Crystal; Case; Theory; Remark; Principal ¹²⁵Te hyperfine value (smallest in size) [MHz]; Principal ¹²⁵Te hyperfine value (middle in size) [MHz]; Principal ¹²⁵Te hyperfine value (largest in size) [MHz]
diamond cubic silicon; indium–tellurium complex (In_Si–Te_Si), charge 0, spin 1/2, about C3v symmetry, nucleus: Te with 3 Si at 2.60 to 2.61 Å and 1 In at 2.85 Å, part of the defect, 2.6 Å from the atom with the most spin; HSE06 hybrid DFT; "the cell is far too small for this state; the isotropic part lacks core polarization; in a test radical the isotropic part was over 25% off the all-electron value"; -2311; -2311; -2405